Computed values

Compound & Space group & System & Method & Remark & Result \\
\hline
1T-VS2 & P-3m1 & Sc substituting for V, 1 in 9 & PBEsol+DMFT & - & largest long-lived d-shell local moment in the paramagnetic state 0.485 Bohr magnetons; max. instantaneous d moment 1.849 Bohr magnetons \\
trigonal Ta$_{2}$MoSi$_{2}$C$_{5}$ & P3m1, #156 & - & PBEsol+DMFT & - & largest long-lived d-shell local moment in the paramagnetic state 0.238 Bohr magnetons; max. instantaneous d moment 1.749 Bohr magnetons \\
orthorhombic Mn$_{2}$Fe$_{2}$Pd$_{3}$Ni & F222, #22 & - & PBEsol+DMFT & - & largest long-lived d-shell local moment in the paramagnetic state 3.749 Bohr magnetons; max. instantaneous d moment 3.870 Bohr magnetons \\
FeCo2Ga & Fm-3m & Au substituting for Co, 1 in 16 & PBEsol+DMFT & - & largest long-lived d-shell local moment in the paramagnetic state 2.603 Bohr magnetons; max. instantaneous d moment 2.798 Bohr magnetons \\
tetragonal ScTiO & P4/nmm, #129 & - & PBEsol+DMFT & - & largest long-lived d-shell local moment in the paramagnetic state 0.214 Bohr magnetons; max. instantaneous d moment 1.649 Bohr magnetons; effective mass enhancement 1.196 \\
tetragonal MnCo$_{4}$Al$_{5}$ & P4/mmm, #123 & (110) face, 8.0 Å film & PBEsol+DMFT & - & largest long-lived d-shell local moment in the paramagnetic state 3.326 Bohr magnetons; max. instantaneous d moment 3.502 Bohr magnetons \\
IrCo & - & (010)-oriented film, about 8 Å thick ({0001} on the underlying hexagonal axes), with Ru for the outermost Co & PBEsol+DMFT & - & largest long-lived d-shell local moment in the paramagnetic state 0.351 Bohr magnetons; max. instantaneous d moment 1.600 Bohr magnetons; effective mass enhancement 1.308 \\
Heusler NbCo$_{2}$Al & Fm$\bar{3}$m, #225 & substitutional cadmium impurity at the cobalt site, 12.5% Cd & PBEsol+DMFT & - & largest long-lived d-shell local moment in the paramagnetic state 0.708 Bohr magnetons; max. instantaneous d moment 1.722 Bohr magnetons \\
orthorhombic CoCrAs$_{2}$ & Pmn2$_{1}$, #31 & (100) face, 6.9 Å film & PBEsol+DMFT & - & largest long-lived d-shell local moment in the paramagnetic state 3.707 Bohr magnetons; max. instantaneous d moment 3.898 Bohr magnetons \\
Heusler MnFe2Al & Fm-3m & Ni substituting for Mn, 1 in 8 & PBEsol+DMFT & not the ground state & largest long-lived d-shell local moment in the paramagnetic state 2.326 Bohr magnetons; max. instantaneous d moment 2.793 Bohr magnetons \\
Hf4NbN5 & I4/m & neutral Hf vacancy, 30-atom cell & PBEsol+DMFT & - & largest long-lived d-shell local moment in the paramagnetic state 0.295 Bohr magnetons; max. instantaneous d moment 1.616 Bohr magnetons \\
rhombohedral ScInMn$_{2}$O$_{6}$ & R3, #146 & substitutional germanium impurity at the indium site, 1 in 4 & PBEsol+DMFT & - & largest long-lived d-shell local moment in the paramagnetic state 4.780 Bohr magnetons; max. instantaneous d moment 4.802 Bohr magnetons \\
NiSn4 & P4/nbm & (100) surface, 6.3 Å film & PBEsol+DMFT & - & largest long-lived d-shell local moment in the paramagnetic state 0.038 Bohr magnetons; max. instantaneous d moment 0.949 Bohr magnetons; effective mass enhancement 1.072 \\
ZrMn2P2 & I4/mmm & (100) surface, 3.8 Å film & PBEsol+DMFT & - & largest long-lived d-shell local moment in the paramagnetic state 0.906 Bohr magnetons; max. instantaneous d moment 2.131 Bohr magnetons; effective mass enhancement 1.945 \\
orthorhombic NiZnGeO$_{4}$ & Cmcm, #63 & substitutional sulfur impurity at the oxygen site (2-fold site), 1 in 16 & PBEsol+DMFT & not the ground state & largest long-lived d-shell local moment in the paramagnetic state 1.890 Bohr magnetons; max. instantaneous d moment 1.919 Bohr magnetons \\
Co3Ga2Al2 & R-3m & - & PBEsol+DMFT & - & largest long-lived d-shell local moment in the paramagnetic state 0.198 Bohr magnetons; max. instantaneous d moment 1.340 Bohr magnetons; effective mass enhancement 1.390 \\
ε-tricobalt nitride & - & - & PBEsol+DMFT & - & largest long-lived d-shell local moment in the paramagnetic state 0.562 Bohr magnetons; max. instantaneous d moment 1.574 Bohr magnetons \\
orthorhombic Fe$_{5}$Ir & Cmmm, #65 & - & PBEsol+DMFT & - & largest long-lived d-shell local moment in the paramagnetic state 2.062 Bohr magnetons; max. instantaneous d moment 2.490 Bohr magnetons \\
Ti$_{2}$GaN MAX phase & - & substitutional niobium impurity at the titanium site, 1 in 16 & PBEsol+DMFT & - & largest long-lived d-shell local moment in the paramagnetic state 0.103 Bohr magnetons; max. instantaneous d moment 1.694 Bohr magnetons \\
tetragonal BaFeCoP$_{2}$ & I$\bar{4}$m2, #119 & - & PBEsol+DMFT & - & largest long-lived d-shell local moment in the paramagnetic state 0.165 Bohr magnetons; max. instantaneous d moment 1.717 Bohr magnetons \\
K4PdAs2 & R-3m & - & PBEsol+DMFT & - & largest long-lived d-shell local moment in the paramagnetic state 0.095 Bohr magnetons; max. instantaneous d moment 0.703 Bohr magnetons; effective mass enhancement 1.032 \\
hexagonal WMo$_{2}$VS$_{8}$ & P$\bar{6}$m2, #187 & - & PBEsol+DMFT & - & largest long-lived d-shell local moment in the paramagnetic state 0.488 Bohr magnetons; max. instantaneous d moment 1.822 Bohr magnetons \\
MgMoN2 & P63/mmc & Sn substituting for Mo, 1 in 8 & PBEsol+DMFT & - & largest long-lived d-shell local moment in the paramagnetic state 0.089 Bohr magnetons; max. instantaneous d moment 1.681 Bohr magnetons \\
VNbCSn & P-3m1 & - & PBEsol+DMFT & - & largest long-lived d-shell local moment in the paramagnetic state 0.208 Bohr magnetons; max. instantaneous d moment 1.817 Bohr magnetons \\